At the r2SCAN level, the Σ17 (410)[001] symmetric tilt grain boundary in bcc Ta shows a shortest Ta-Ta distance of 2.64 Å.